First-principles data

Compound, Symmetry, Case, Functional, Remark, Result
bare h-La2O3(0001), -, "C atom (bonded to 3 H and N; one of 6 alike) of intact adsorbed HfCp(NMe2)3, surface concentration Γ = 0.83 nm⁻²", r2SCAN+rVV10, -, smallest bond length d(C–H) 1.09 angstrom; longest C–H bond 1.11 angstrom; C–N bond length 1.45 angstrom; height above the topmost non-hydrogen atom of the adsorbate-free surface 2.6 angstrom
Ga_Si near the Si3N4/GaN polar-face interfaces, -, "depth 5.6 Å in a-Si3N4 from interface 1 with the Ga face (0001) of GaN, site with 4 N neighbours", HSE06, one site in one model, "total spin magnetisation in charge state -1 0.00 Bohr magnetons; Ga–N bond length, the shortest bond of the Ga atom, in charge state -1 1.818 angstrom; net atomic charge on the Ga atom from IAO population analysis, charge state -1 0.95 e"
single Mg adatom at a triangular-microfacet step edge (B step) on the (111) face of Pt, -, -, PBEsol, the same calculation in r2SCAN+rVV10 missed its lab check on metal adatoms, "adatom adsorption energy at the lower step edge, referenced to the isolated atom (negative if bound) -3.890 eV"
cubic Au, Fm-3m, "unsupported (111) film with a thickness of 5 nm, made, 21 atomic layers thick, [1-21] transport direction, T = 300 K", PBEsol on rescaled r2SCAN geometries, not checked against measurements, ballistic conductance per unit width 53.9 G₀/nm; ballistic electrical conductance divided by cross-section area 0.844 ×10¹⁵ S/m²; ballistic conductance per unit area relative to bulk 0.956; electrical conductivity normalized to the bulk value for the same constant relaxation time 0.942
"antipolar o-ZrO2 (010) film (Pbca, freestanding, 6 cation layers thick)", -, "(a, b, c) = (10.1, 5.3, 5.1) Å for indexing, 2:1 F-for-O exchange on both faces, 2 O replaced per face per 51 Å² cell", one-shot HSE06 on r2SCAN+rVV10 orbitals and geometries, not checked against measurements; the bare film is only metastable, "substitution energy per O replaced with 2 F, relative to the clean slab, with HF as reactant and H2O as by-product (negative if exothermic) -2.690 eV; ionization potential change ΔI compared with the bare slab (bulk valence band top to vacuum level, both faces averaged) -0.61 eV"
surface reaction Al(C2H5)2Br* → Al(C2H5)2* + Br* on aluminum-terminated D023-ZrAl3(110), -, -, harmonic transition-state theory on RPBE//rev-vdW-DF2, a reactant or product has no intact minimum, "200 °C forward rate constant, log10(k/s⁻¹) 11.8; 300 °C forward rate constant, log10(k/s⁻¹) 11.8; 400 °C forward rate constant, log10(k/s⁻¹) 11.9; log10 γ at 300 °C, γ = reaction probability per gas-surface collision -1.7"
"4-atom Ni cluster on CH3-terminated Si(111), with one CH3 per top-layer Si atom", -, without surface reaction, HSE06+D3(BJ)//r2SCAN+rVV10, the same calculation in r2SCAN+rVV10 missed its lab check; an atom lies within the surface; the lowest form lies wholly beneath the top layer; the flat form isn't level, flat-lying to heaped or upright conversion energy 0.30 eV
tetragonal N3 Nb4, I4/mmm, Ag at an interstitial site, PBEsol on r2SCAN geometries, not checked against measurements, solution energy of Ag relative to bulk Ag 5.63 eV
Si0.5Ge0.5(100)-2×1 with one Cl saturating the dangling bond of each dimer atom, -, "etch step (*Ge)2SiCl2 + Cl2(g) → (*Ge)SiCl3 + *GeCl (Cl2 breaking the Si-Ge back bond; once the site has reacted with 1 Cl2), fourfold-coordinated Si, initially 2.03/2.09 Å from its Cl neighbors and 2.37/2.43 Å from its Ge neighbors, 2.43 Å bond dissociates, 1.22 nm² simulation cell", r2SCAN+rVV10, includes the strain of a crowded layer; one random arrangement of the alloy, dipole change Δμ per cell along the outward surface normal (TS minus starting surface) 0.00 e Å; Hirshfeld charge of the reacting Ge in the TS 0.01 e; Hirshfeld charge of the reacting Si in the TS 0.17 e; dipole change Δμ per cell along the outward surface normal (adsorbed-product state minus starting surface) -0.11 e Å
the gas-phase protolysis Al(CH3)2Cl + HN(CH3)2 → Al(N(CH3)2)(CH3)Cl + CH4, -, -, transition-state theory with Eckart tunneling on CCSD(T)//ωB97X-D3(BJ), the same calculation in ωB97M-V missed its lab check on rates, log₁₀ of the rate coefficient in cm³ molecule⁻¹ s⁻¹ at 100 °C in the high-pressure limit -16.3; log₁₀ of the rate coefficient in cm³ molecule⁻¹ s⁻¹ at 200 °C in the high-pressure limit -16.0; log₁₀ of the rate coefficient in cm³ molecule⁻¹ s⁻¹ at 300 °C in the high-pressure limit -15.7; log₁₀ of the rate coefficient in cm³ molecule⁻¹ s⁻¹ at 400 °C in the high-pressure limit -15.5
"ZnO(0001) (wurtzite, hydroxylated, 5.6 bridging OH/nm²)", -, "surface Zn atom (bonded to 3 O, and to O of the adsorbate; 1.4 Å below the adsorbate-free surface's top heavy atom) beside intact adsorbed acetylacetone (enol), surface concentration Γ = 0.92 nm⁻²", HSE06 ΔSCF on r2SCAN+rVV10 geometries, "the slab has an unscreened polarization field; the slab's own field lowers the top's lines by roughly 0.2 eV against the substrate's; at best metastable, as a reacted form is lower; a bond of the surface opens", Zn 2p3/2 binding energy shift relative to the substrate peak 0.45 eV
a-In–Ga–Zn–O with cation ratio In:Ga:Zn = 2:3:1, -, "In atom (bonded to 5 O; to 6 O without the defect; 2.60 Å from the defect) at an O vacancy with one H 3.4 Å away (charge -1; as H on metal; the missing O was bonded to 2 In, 1 Ga and 1 Zn; the metals nearest to the vacant site are In at 1.5 Å, In at 1.8 Å, In at 2.6 Å, In at 2.8 Å and Ga at 3.4 Å)", LAK on r2SCAN geometries, "such values missed their lab check, which had only other elements; a learned potential made the glass; metals trap two of the electrons, and in HSE06 such forms are almost never as stable as charge +1", ¹¹⁵In NMR quadrupolar coupling parameter C_Q 168 MHz
Ga2O3 in the amorphous state, -, "O atom (neighbours Ga at 1.86 Å (which has 4 O), Ga at 1.86 Å (4 O), Ga at 1.93 Å (4 O)), no defects, quench #6, broadening = 1 eV, energy calibrated to expt. ZnO peak", r2SCAN with a full core hole, not checked against measurements; a learned potential made the glass, X-ray absorption cross-section σ at O K-edge peak 1 of 2 1.38 Mb; O K-edge absorption cross section at the 2nd of 2 peaks 1.23 Mb
reaction NbF5* + H* → NbF4* + HF* on Si-terminated NbSi2(10-12) precovered with 9.8 H per nm², -, 1.53 nm² of surface per periodic cell, harmonic transition-state theory on rev-vdW-DF2, "this method missed its lab check on clean surfaces' barriers; it may split as it lands; the surface itself rearranges; the layer rearranges into a higher form than its reference, and a lower one may exist; the barrier may be too low, as DFT didn't follow the whole path; DFT didn't follow the whole path; may be too fast, as any rise to the separated fragments isn't counted", "log10 of the forward rate coefficient in s⁻¹ per surface site at 200 °C, for unit coverages of the reactants -6.5; log10 of the forward rate coefficient in s⁻¹ per surface site at 300 °C, for unit coverages of the reactants -3.0; log10 of the forward rate coefficient in s⁻¹ per surface site at 400 °C, for unit coverages of the reactants -0.6"
Zn_4 cluster on Ru(0001) with a 1/4 ML (2×2) O overlayer in hcp hollow sites, -, lowest-energy flat-lying configuration, r2SCAN+rVV10, the slab's magnetism may be an artefact, smallest Zn-Zn separation within the cluster 2.51 angstrom; shortest interatomic distance to Ru in the surface 2.51 angstrom; total Bader charge of the cluster 1.01 e; net Hirshfeld spin moment of the cluster 0.0 Bohr magnetons; cluster–substrate binding energy excluding the relaxation of the detached cluster (positive = bound) 6.58 eV
OH-terminated α-cristobalite SiO2(101) with 4.9 OH nm⁻² as single silanols, -, "reaction La-O-H* + InMe3 → La-O-InMe2* + CH4 (next cycle's ligand exchange; following O-H* + LaCp3 → O-La(C5H5)2* + CpH and then O-La(C5H5)2* + H2O → O-La(C5H5)(OH)* + CpH and then O-La(C5H5)(OH)* + H2O → O-La(OH)2* + CpH; the grafted La is bonded to two O and two OH of the surface), calculated in a cell of 1.63 square nanometers", HSE06-D3(BJ)//r2SCAN+rVV10, r2SCAN+rVV10 missed its lab check on barriers; a higher saddle may lie on the way; the reference surface relaxed to a lower form; the starting fragment isn't quite the equation's, reaction barrier with respect to the adsorbed initial state 0.92 eV; ΔE‡ relative to separated reactants -0.23 eV; reverse activation energy relative to the adsorbed products 1.64 eV
substitutional F at the O site in a-InGaZnO with In:Ga:Zn = 3:1:1, -, "site: O, original coordination: 4 In (2.12, 2.24, 2.34, 2.37 Å)", HISS, a learned potential made the glass; not checked against measurements; one site in one model; includes a lasting rearrangement of the glass, "Fermi level, counted upwards from the conduction band minimum, at which the ion takes two electrons and parts into a neutral O vacancy and a distant ion (charge +1) 0.65 eV"
4H-SiC, -, "Rh at an interstitial site, 4H polytype, charge 0, spin 1/2, about C1 symmetry, nucleus: C with 4 Si at 1.81 to 2.03 Å and 1 Rh at 2.18 Å, 3.34 Å from the atom with the most spin", HSE06, -, smallest-magnitude principal component of the carbon-13 HFC tensor -0.58 MHz; principal ¹³C hyperfine coupling constant of intermediate magnitude -1.95 MHz; largest-magnitude principal component of the carbon-13 HFC tensor 9.84 MHz; core contribution to A_iso(¹³C) -3.98 MHz
baddeleyite-type HfO2, -, "In–Li complex (In_Hf–Li_i), q = -1, S = 1/2, approximately C1 symmetry", DD-PBE0 on HSE06 geometries, this charge is never the stable one, summed spin population Σρ(Hf) 0.63 electrons; summed spin population Σρ(In) 0.00 electrons; summed spin population Σρ(Li) 0.01 electrons; summed spin population Σρ(O) 0.35 electrons
the reaction N2H4* → NH2NH* + H* on Mo(321) precovered with 3.0 (CH3)3CN per nm², -, 1.67 nm² cell, rev-vdW-DF2, the layer has a lower arrangement that the search missed; the search may have missed a lower arrangement of the layer, "N-H separation at the saddle point for the dissociating bond 1.44 angstrom; abs(ν_imag) at the TS, rigid slab 1324 cm^-1; net atomic Bader charges summed over the adsorbate in the transition state -0.37 e; E_ZPE(TS) − E_ZPE(IS) -0.24 eV"
P6₃mc phase of AlN with 1.39% of its nitrogen atoms replaced by sulfur (6.7×10²⁰ cm⁻³), -, "neutral-dopant supercell, cell held at the pristine r2SCAN lattice, mirror-only site symmetry, spin-orbit coupling omitted", TASK on r2SCAN geometries, not checked against measurements, percentage contribution of sulfur to the conduction band minimum (CBM) 0.5 %; conduction band edge spin splitting (minority minus majority) -0.118 eV
fluorine substituting for oxygen in amorphous gallium zinc oxide with Ga:Zn = 5:1, -, site-averaged value, HSE06 (relaxed in HSE06), a learned potential made the glass; not checked against measurements; the sites that gave a value needn't be typical, "O vacancy filling energy relative to ½F2 (q = 0 empty, q = +1 filled, E_F at the CBM, negative if exothermic) -3.61 eV; O vacancy filling energy relative to ½F2 (q = +2 empty, q = +1 filled, E_F at the CBM, negative if exothermic) -5.19 eV"
"initially bare α-Al2O3(1-102), after replacing 6.6 O per nm² by 2 F each", -, 1.22 nm² cell, r2SCAN+rVV10, "a rebuilt layer, which a real surface needn't reach; from a provisional projection", arithmetic mean of the F-Al ICOHP over added F atoms bonded to 2 Al -5.12 eV; average covalent bond order ICOBI between F and Al for newly added F bonded to 2 Al 0.37
gas-phase dissociative electron attachment e⁻ + YCp2(SH) → YCp2⁻ + SH, -, -, r2SCAN-D4//ωB97X-D3(BJ), not checked against measurements, thermodynamic threshold (T = 0 K) 3.73 eV
polar orthorhombic (Pca21) Hf0.5Zr0.5O2 with Sc on 3.12% of the cation sites and F on 1.56% of the anion sites, -, "σ = 0, one Zr16Hf15ScO63F SQS supercell, coherent polarization reversal with polar/spacer layer exchange", LDA, not checked against measurements, "end-point energy difference of the switching path (final minus initial) at fixed dopant arrangement 17.3 meV per formula unit; spontaneous polarisation along c, taken as half the switched charge 55.6 μC/cm²"
a-In–Ga–Zn–O with cation ratio In:Ga:Zn = 1:4:1, -, "O atom (bonded to 1 In and 2 Ga; 2.92 Å from the defect) at an O vacancy holding one H (charge +1; as H on metal; the missing O was bonded to 1 In, 1 Ga and 1 Zn; nearest metals Ga at 1.9 Å, In at 2.2 Å, Zn at 2.2 Å, Ga at 3.4 Å and Ga at 3.6 Å)", r2SCAN, such values missed their lab check; a learned potential made the glass, C_Q(¹⁷O) 5.75 MHz; electric-field-gradient (EFG) asymmetry η 0.08
adsorbed CH3O on Rh(211) with preadsorbed Cl at 5.6 atoms/nm², -, 1.07 nm² of surface per periodic cell, rev-vdW-DF2, this method missed its lab check on clean surfaces, "ΔE_f (vs. CH4(g), H2O(g), H2(g)) 1.18 eV; ΔΔE_ads vs. clean surface (positive = weaker binding) 0.78 eV"
one Sb atom filling a single Ti vacancy 0.4 Å beneath the Si/Ti-terminated (210) facet of TiSi, -, "axis convention b < c < a, Sb does not stay on the substitutional site", r2SCAN+rVV10 on rescaled rev-vdW-DF2 geometries, the same calculation in rev-vdW-DF2 missed its lab check on pure metals, formation energy of substitutional Sb at the Ti site relative to SbH3(g) − 3/2 H2(g) and Ti(s) 0.80 eV; segregation energy relative to the equivalent site 5.1 Å below the surface (negative if this site is favored) -3.23 eV
OH⁻ attack on a Si(OH)3-Ge(SiH3)3 cluster representing SiGe with Si–Ge bond rupture in aqueous medium, -, "with 3 extra explicit water molecules and 1 M etchant, via an associative route", ωB97M-V/SMD//B3LYP-D4, "this method missed its lab check; in ωB97M-V/SMD it lies below a neighboring minimum, so is no barrier from that side", Gibbs free energy of TS2 (Si–Ge bond cleavage) relative to the separated reactants at 25 °C -8.9 kJ mol⁻¹
Eu-doped polar orthorhombic ZrO2 (Pca2₁) with Eu on 6.25% of cation sites and charge-compensating vacancies on 1.56% of O sites, -, "zero stress, one Zr30Eu2O63 special quasirandom structure (SQS)", r2SCAN+rVV10, -, average transverse effective charge Z*_T of Eu 4.08 e; average transverse effective charge Z*_T of Zr 5.35 e; average transverse effective charge Z*_T of O -2.68 e
amorphous In-Ga-Zn oxide (In:Ga:Zn = 1:2:1), -, "Ga atom (with a share of the trapped electrons; neighbours O at 1.89, 1.93 and 1.96 Å; nearest metal Ga at 2.44 Å; 1.55 Å from the defect) at an O vacancy (charge 0; the missing O was bonded to 2 Ga and 1 Zn; nearest metals Ga at 1.6 Å, Ga at 1.9 Å, Zn at 2.6 Å, Ga at 3.0 Å and Ga at 3.1 Å)", LAK ΔSCF on r2SCAN geometries, not checked against measurements; a learned potential made the glass, Ga 2p core-level binding energy shift relative to the Ga average in the defect-free film -0.09 eV
a Ge dangling bond (backed by two Ge and one Si) with added Cl near the interface of SiO2 on relaxed Si0.25Ge0.75(001), -, 0.5 Å into the Si0.25Ge0.75 from interface 2, r2SCAN, "one site in one model; the site was built around H, so may be tight; a lower structure may be missing; not checked against measurements", energy gain on capture of a free Cl atom (positive if bound) without change of the charge state 0 3.44 eV; energy gain upon attaching an isolated chlorine atom with the electron chemical potential at the VBM of Si0.25Ge0.75 3.24 eV; binding energy with respect to free atomic chlorine for a mid-gap Fermi level in Si0.25Ge0.75 (positive means favourable) 3.00 eV; energy released on binding a free Cl atom with the Fermi level at the bottom of the Si0.25Ge0.75 conduction band 2.76 eV